CoNiCu (P4mm), (110) surface, 3.5 Å film
functional: DFT-r2SCAN
D(E) averaged from about 0.2 eV below to about 0.2 eV above E_F: 0.805 states/eV per atom
spin polarisation of the electronic states near the Fermi level: -62.51 %
max. atomic spin moment m_s: 2.075 μ_B

uranium antimonide (USb) (#221), (110) face, 10.4 Å film
functional: MGGAC
D(E) averaged from about 0.2 eV below to about 0.2 eV above E_F: 0.637 states/eV per atom
spin polarisation of the electronic states near the Fermi level: 63.37 %
max. atomic spin moment m_s: 2.938 μ_B

Ti4InGeN2 (P-6m2), (11-20) surface, 4.5 Å film
functional: vdW-DF3-opt1
D(E) averaged from about 0.2 eV below to about 0.2 eV above E_F: 0.754 states/eV per atom

Ni-Au compound NiAu (#129), (001) face, 13.9 Å film
functional: DFT-PBEsol
D(E) averaged from about 0.2 eV below to about 0.2 eV above E_F: 1.100 states/eV per atom
spin polarisation of the electronic states near the Fermi level: -61.87 %
max. atomic spin moment m_s: 0.507 μ_B
M_orb for the most magnetic atomic species: 0.054 μ_B

Ti-Pt compound TiPt5, film, in (100) orientation,, about 10 Å thick
functional: vdW-DF-cx
D(E) averaged from about 0.2 eV below to about 0.2 eV above E_F: 0.790 states/eV per atom

V-Ir compound VIr8 (#139)
functional: DFT-PBEsol
D(E) averaged from about 0.2 eV below to about 0.2 eV above E_F: 0.837 states/eV per atom
Hill shear modulus: 230.8 GPa
VRH Young's modulus: 573.5 GPa
elastic stiffness c11: 701.4 GPa
elastic stiffness c12: 150.2 GPa
elastic stiffness c13: 259.4 GPa

Co-Pt-Ni compound CoPt2Ni3 (#8), (010) face, 5.3 Å film
functional: DFT-HSE06
D(E) averaged from about 0.2 eV below to about 0.2 eV above E_F: 0.273 states/eV per atom
spin polarisation of the electronic states near the Fermi level: -8.52 %
max. atomic spin moment m_s: 2.463 μ_B

Sc-Ti-Ag compound ScTiAg4 (#123)
functional: DFT (LDA)
D(E) averaged from about 0.2 eV below to about 0.2 eV above E_F: 0.501 states/eV per atom
spin polarisation of the electronic states near the Fermi level: 14.64 %
max. atomic spin moment m_s: 0.546 μ_B

Ru-Co-Ni-Al compound Ru2CoNi2Al5 (#99), (110) face, 4.2 Å film
functional: DFT (LDA)
D(E) averaged from about 0.2 eV below to about 0.2 eV above E_F: 0.963 states/eV per atom

ytterbium copper arsenide (YbCuAs2) (#129), (100) face, 7.8 Å film
functional: DFT-r2SCAN
remark: doubtful
D(E) averaged from about 0.2 eV below to about 0.2 eV above E_F: 1.699 states/eV per atom

Sr-Pd-Ag compound Sr2PdAg (#225), (110) face, 13.2 Å film
functional: DFT-PBEsol
remark: doubtful
D(E) averaged from about 0.2 eV below to about 0.2 eV above E_F: 0.529 states/eV per atom

Zr-Pd-Zn compound ZrPd2Zn2, film, in (100) orientation,, about 11 Å thick (on the ordered crystal's own axes), with Au for the outermost Pd
functional: DFT-r2SCAN
D(E) averaged from about 0.2 eV below to about 0.2 eV above E_F: 0.649 states/eV per atom

Ag2H2F5(010) slab (#71), 9.6 Å film
functional: DFT-PBEsol
D(E) averaged from about 0.2 eV below to about 0.2 eV above E_F: 0.586 states/eV per atom

Ti-Rh compound Ti2Rh3, film, in (001) orientation,, about 8 Å thick, with Ni for the outermost Rh
functional: HISS
D(E) averaged from about 0.2 eV below to about 0.2 eV above E_F: 0.810 states/eV per atom

Ti-Co-Al compound TiCoAl4, film, in (010) orientation,, about 10 Å thick (on the ordered crystal's own axes), with Pt for the outermost Al
functional: DFT-r2SCAN
D(E) averaged from about 0.2 eV below to about 0.2 eV above E_F: 0.658 states/eV per atom

barium rhodium germanide (BaRhGe3) (#107)
functional: DFT-HSE06
D(E) averaged from about 0.2 eV below to about 0.2 eV above E_F: 0.316 states/eV per atom